Computed values

| Crystal | Space group | System | Functional | Theoretical band-gap energy [eV] |
|---|---|---|---|---|
| tetragonal SO₃ (sulfur(VI) oxide) | #114 | P = 2 GPa | PBEsol+D3 | 5.94 |